Calculated properties

r²SCAN run on amorphous In-Ga oxide (In:Ga = 1:5), Ga atom (bonded to 4 O; 2.61 Å from the defect) at an O vacancy (charge 0; the missing O was bonded to 1 In and 2 Ga; nearest metals Ga at 1.4 Å, In at 1.7 Å, Ga at 2.6 Å, Ga at 3.5 Å and Ga at 3.5 Å) (remark: such values missed their lab check; a learned potential made the glass; includes a lasting rearrangement of the glass) finished: C_Q (e²qQ/h) of ⁷¹Ga = -17.0 MHz, quadrupole asymmetry parameter η = 0.53
optB88-vdW//rev-vdW-DF2 run on dissociation of adsorbed AlF3 into adsorbed AlF2 and F on the C-covered, Al-terminated Al3Ta(110) surface (8.6 C nm⁻²), A = 1.4 nm² (remark: the same calculation in rev-vdW-DF2 missed its lab check on clean surfaces' barriers; the layer has a lower arrangement that the search missed; the surface itself rearranges; counts from the reactant's rearranged layer; the top may be too high, as its layer is in a higher form than the reactant's; may include a further rebuilding of the surface; it binds differently on the clean surface) finished: transition-state energy relative to that on the clean surface, both referenced to the gas phase = -0.80 eV
DD-RSH-CAM run on rhombohedral barium metatitanate, interstitial Ag atom (remark: a lower state may be missing; this method missed its lab check on levels) finished: ZPL position for electron capture by a center of charge +2 = 2.76 eV, lattice relaxation energy for electron capture by the +2 charge state = 1.29 eV, average phonon energy ⟨ħω⟩ for electron trapping at a defect of charge +2 = 69 meV, Huang–Rhys factor S (lower bound, electron capture, q = +2) = 18.7, classical ΔEb for nonradiative electron capture at charge +2 = 0.42 eV, PL band maximum ħω_max for radiative capture of a CBM electron in charge state +2 = 1.47 eV
LDA run on polar o-HfO2 co-doped on the cation sublattice with Sc (3.12%) and V (3.12%), stress-free, single Hf30ScVO64 special quasirandom structure, collective polarization reversal through the nonpolar tetragonal intermediate (remark: the same calculation in r2SCAN+rVV10 missed its lab check; real films switch at far lower fields) finished: intrinsic coercive field for forward switching, from the steepest slope of the energy path = 16.3 MV/cm, intrinsic switching field from the maximum slope of the energy path, backward = 15.9 MV/cm
r²SCAN with semicore states run on In-Ga-O in the amorphous phase (In:Ga at. ratio 1:2), Ga atom (bonded to 5 O at 1.83 to 2.32 Å), defect-free quenched configuration #6 (remark: such values missed their lab check; a learned potential made the glass) finished: C_Q (e²qQ/h) of ⁷¹Ga = 28.4 MHz
CCSD(T)//ωB97X-D3(BJ) run on the gas-phase protolysis Pt(CH3)CpF2 + HF → PtCpF3 + CH4 (remark: the same calculation in ωB97M-V missed its lab check on activation energies; its basis overbinds saddles with such heavy atoms, so the barrier is probably too low) finished: enthalpy of the singlet transition state relative to the separated reactants at 298 K = 226.6 kJ/mol
transition-state theory on rev-vdW-DF2 with r²SCAN+rVV10's prefactor run on single Nb adatom on clean GaN(10-10) (remark: the same calculation in r2SCAN+rVV10 missed its lab check on barriers; the adatom is metastable, as it's lower once it enters or rearranges the surface; assumes that the spin changes freely along the path) finished: hopping rate per path in the easiest direction at 25 °C = 3e-14 s⁻¹, hopping rate per path in the easiest direction at 100 °C = 6.5e-09 s⁻¹, hopping rate per path in the easiest direction at 250 °C = 0.0078 s⁻¹, hopping rate per path in the easiest direction at 400 °C = 18 s⁻¹
RPBE on rescaled r²SCAN geometries run on TiSi2 [Cmcm], C trapped at a vacancy of Ti (remark: not checked against measurements) finished: base-10 logarithm of the number of vacancies per host atom needed to bind half of the carbon atoms at 100 °C = -7.5, base-10 logarithm of the number of vacancies per host atom needed to bind half of the carbon atoms at 400 °C = -4.3, base-10 logarithm of the number of vacancies per host atom needed to bind half of the carbon atoms at 800 °C = -2.8
r²SCAN run on a-In2O3, In atom (bonded to 6 O; 3.37 Å from the defect) at interstitial H (charge +1; as a hydroxyl; nearest metals In at 2.5 Å, In at 2.6 Å, In at 2.6 Å, In at 3.0 Å and In at 3.4 Å) (remark: not checked against measurements; a learned potential made the glass; without the cell's charged background, about 0.2 eV higher per unit of positive charge; with the core hole its sign may differ) finished: In 1s binding energy shift in the initial-state approximation, relative to the In mean in the pristine film = -0.21 eV, initial-state In 1s core-level binding energy shift relative to the same atom in the defect-free structure = 0.04 eV
PBEsol ΔSCF on r²SCAN+rVV10 geometries run on hydroxylated m-HfO2(-111) with 2.3 terminal OH, 2.3 bridging OH and 2.3 H2O per nm², F atom (no bond to the surface; accepting an H bond from O) of reacted NF3 (split into FNO (with O from the slab, with no bond to the surface) and 2 × F (on Hf)), coverage 0.76 × 10¹⁴ cm⁻² (remark: not checked against measurements; other products may be lower; less sure, as electrons probably drifted into a level that the hole pulls down; a charge-transfer final state, so the main line may lie higher) finished: F 1s binding energy shift relative to F bonded to N in gas-phase NF3 = -6.07 eV
HSE06 on r²SCAN geometries run on germanium [Fd-3m], ordered alloy with tin at a site fraction x = 1/16 on the germanium sublattice, R3m Ge15Sn cell, zero net charge, [111] tensile loading, transverse and shear stresses relaxed (remark: on a coarse k-mesh that may miss the band edges) finished: band gap at the r2SCAN peak stress (highest occupied to lowest unoccupied level, zero if the solute adds carriers) = 0.00 eV
PBEsol run on single Zr atom adsorbed on Zn(0001) (remark: the same calculation in r2SCAN+rVV10 missed its lab check on metal adatoms) finished: adsorption energy relative to the free atom (negative = bound) = -4.482 eV
RPBE ΔSCF on r²SCAN+rVV10 geometries run on bare (111)-oriented copper surface, N atom (in NO2; bonded to 2 O) of reacted HNO3 (split into NO2 (on Cu) and OH (on Cu)), coverage 1.14 × 10¹⁴ cm⁻² (remark: not checked against measurements; other products may be lower) finished: shift in N 1s core ionisation energy (binding energy plus adsorbate-free surface work function) relative to nitrogen attached to 3 O in HNO3 gas = -8.88 eV
r²SCAN+rVV10 run on bare MgO(100), reaction Mg(SCH3)* + CH3SH(g) → Mg(SCH3)2* + H* (on O) at a top Mg atom (originally bonded to 5 O), 1.41 nm² cell (remark: not checked against measurements; a state may be metastable) finished: ΔE_rxn for the ligand-uptake step = -0.21 eV
HSE06 + transition-state theory with a kT/h prefactor run on near-interface As dangling bond in Al2O3/In0.5Ga0.5As(110) with two As-Ga back bonds and one As-In back bond, 1.1 Å into the In0.5Ga0.5As from interface 2, the lower (110) face of In0.5Ga0.5As against Al2O3, total charge -1, reaction: As-H + H in a bond of the channel → bare As + H2 (remark: one path at one site in one model; the bonds that change differ from those named; the reactants have a lower arrangement; not checked against measurements) finished: log10 of the ZPE-corrected forward rate constant in s⁻¹ at 125 °C = 6.9, log10 of the ZPE-corrected forward rate constant in s⁻¹ at 400 °C = 9.6
RPBE on rescaled r²SCAN geometries run on single O atom inserted into amorphous WN, one model cell, bottleneck saddle of the easiest infinite path, saddle neighbours W 2.02/2.10/2.16/2.28 Å, ZPE not included (remark: not checked against measurements; one hop may have a higher saddle; an unconverged hop may be higher; for H in metallic glasses such barriers are mostly above the measured ones; a learned potential made the glass) finished: activation energy for diffusion = 2.35 eV